Calculated properties

PBEsol+D3(BJ) gives the (110) facet of CdO (space group I4/m, no. 87) (12.8 Å thick layer) an EA of 5.12 eV.

HISS gives the (100) surface of Na4OI2 (space group I4/mmm) (6.9 Å film) (remark: doubtful: it includes the strain energy of another functional's geometry) a γ_surf of 0.28 J m⁻².

r2SCAN predicts that LaY14Zr (space group P4/mmm, no. 123) has a density of electronic states g(E) within roughly 0.4 eV on either side of the Fermi level of 1.556 states/eV per atom.

rev-vdW-DF2 gives ScCo2BSi (space group I4mm, no. 107) (remark: doubtful: it includes the strain energy of another functional's geometry) an E_f of -0.71 eV atom⁻¹.

PBEsol gives Ta3WMo2N4 (space group P4mm, no. 99) a density of electronic states g(E) within roughly 0.4 eV on either side of the Fermi level of 0.335 states/eV per atom.

HISS gives BiSb2GaTe6 (space group Cm, no. 8) (remark: doubtful: the average over energy may be far from the value at the Fermi level itself, and can even change the other way) a density of electronic states g(E) within roughly 0.4 eV on either side of the Fermi level of 0.144 states/eV per atom.

HISS+SOC predicts that Ti2TaMoC3 (space group P-1, no. 2) has a calculated bandgap of 0.00 eV.

PBEsol+DMFT predicts that Sb(W) (site 2 of 3) in V2W3N5 (space group Cm, no. 8) (site fraction 1/9) has a largest lasting magnetic moment of any d shell in the paramagnetic regime of 0.135 μB and a maximum short-time (τ = 0) d-shell moment of 1.714 μB.

r2SCAN gives neutral O(i) in Rb4AuBr3 (space group Cmmm, no. 65) (vs. pure elements, 32 atoms/cell) an energy of formation of -1.02 eV.

optB86b-vdW gives a (10-10)-oriented slab of PdAuSb2 (approximately 15 Å thick) a work function φ of 4.70 eV.

r2SCAN gives Al3Ga5As7Sb (space group Pm, no. 6) an E_f of -0.45 eV atom⁻¹.

r2SCAN+D3(BJ) predicts that SbSeO (space group C2, no. 5) has a directionally averaged hole effective mass (harmonic mean) of 0.658 mₑ, a Hill-averaged shear modulus GH of 12.95 GPa, a polycrystalline Young's modulus (Hill) of 32.30 GPa and a Poisson's ratio (Hill) of 0.247.

LDA gives N substituting for O (1-fold site) in RbInMo2O8 (space group P-3m1) (1 in 24) a total spin magnetic moment of the cell of 1 μB and a largest atomic spin magnetic moment of 0.738 μB.

HSE06 predicts that the (010) facet of Sr2ZnNBi (space group P2_1/m, no. 11) (4.2 Å thick layer) has a calculated bandgap of 0.85 eV.

HSE06+D3(BJ) gives neutral V(S) in H3SBr (space group R3m, no. 160) (vs. pure elements, 35 atoms/cell) (remark: doubtful: it includes the strain energy of another functional's geometry) an energy of formation of 1.44 eV.

PBEsol gives S substituting for Te (next to 3 Ga) in InGa3Se4Te2 (space group Cm) (25% S) a calculated largest spacing between adjacent energy levels near the Fermi level of 0.473 eV and a calculated electronic gap between occupied and empty levels of 0.473 eV.

PET-OMat-S (machine-learned potential) gives TiIr8 (space group I4/mmm, no. 139) a Hill-averaged shear modulus GH of 177.4 GPa, a polycrystalline Young's modulus (Hill) of 446.0 GPa, an elastic stiffness constant C11 of 578.1 GPa, an elastic stiffness constant C12 of 118.5 GPa, an elastic stiffness constant C13 of 221.2 GPa and an elastic stiffness constant C33 of 470.2 GPa.

MS2 predicts that the (100) surface of Mg2SnSiAs4 (space group I-4) (15.0 Å film) has an EA of 3.66 eV.

r2SCAN predicts that neutral C(i) in HfZrCTe (space group P6_3mc, no. 186) (simulation box of 32 atoms) has a max. displacement of host atoms of 0.667 Å.

PBEsol predicts that TaVB3 (space group Cmcm) (remark: without LO-TO splitting) has a top zone-centre optical mode of 855 cm⁻¹.

r2SCAN predicts that the (100) facet of Rb2PtAs2 (space group Cmcm, no. 63) (13.2 Å thick layer) has a valence band maximum below the vacuum level of 2.12 eV.

r2SCAN gives the (110) facet of PaCl4 (space group I4_1/amd, no. 141) (8.8 Å thick layer) a largest atomic spin magnetic moment of 1.241 μB.

HSE03 gives a neutral Hf vacancy (site 1 of 4) in Hf7ZrN8 (space group P-1) (32-atom cell) a density of electronic states g(E) within roughly 0.4 eV on either side of the Fermi level of 0.226 states/eV per atom.

PBEsol predicts that the (001) surface of UMn4P2 (space group P42/mnm) (7.1 Å film) has a γ_surf of 2.80 J m⁻².